We ran PBEsol+D3(BJ) on Sr$_2$IrH$_5$ (I4mm) and found that its V/N is 12.9 Å^3/atom.
We ran MACE-MPA-0 (machine-learned potential) on Zr$_4$NiCu (P4/mmm) and found that its V/N is 19.2 Å^3/atom.
We ran LDA on Ba$_2$CaAu (P4/mmm) and found that its V/N is 36.0 Å^3/atom.
We ran r²SCAN on Sn$_3$PbSi$_2$ (Imm2) ((100) in-plane biaxial strain of +2.4%) and found that its V/N is 31.7 Å^3/atom.